First-principles data

At the rev-vdW-DF2 level, NbSnSe₂Te₂ (P2/m, monoclinic) shows a mean distance from the Sn site to its 6 nearest neighbours of 2.972 Å. According to DFT-LDA, Cs₂Sn₂Cl₃Br₃ (Cm, monoclinic) has a mean distance from the Sn site to its 6 nearest neighbours of 2.773 Å. According to r²SCAN, Hf₃SnO₈ (P2/m, monoclinic) has a mean distance from the Sn site to its 6 nearest neighbours of 2.075 Å. According to GGA-PBEsol, Sn₇S₂Se₅ (C2/m, monoclinic) has a mean distance from the Sn site to its 6 nearest neighbours of 2.942 Å. At the rev-vdW-DF2 level, Sn₂TiS₆ (C2/m, monoclinic) shows a mean distance from the Sn site to its 6 nearest neighbours of 2.579 Å. According to GGA-PBEsol, Sr2HfSnN4 (C2/m) has a mean distance from the Sn site to its 6 nearest neighbours of 2.301 Å.